At the hybrid DFT (HSE06) level, Sn4WO11 (P-1) (temperature: 300) shows a lattice thermal conductivity along the most conductive direction at room temperature from the Boltzmann transport equation with HSE06 of 17.32 W/(m·K), a mean phonon thermal conductivity κph at room temperature for isotopically pure material (Boltzmann transport, HSE06) of 14.27 W/(m·K), a τ_4ph⁻¹/τ_tot⁻¹ for heat-carrying phonons at room temperature (HSE06, Boltzmann equation) of 2.6 %, a phonon mean free path at 50% cumulative lattice thermal conductivity at room temperature (BTE, HSE06) of 90.0 nm, a lattice contribution to the a-axis thermal conductivity at room temperature (HSE06 + BTE) of 9.52 W/(m·K) and a HSE06-BTE κl ∥ b at room temperature of 15.52 W/(m·K).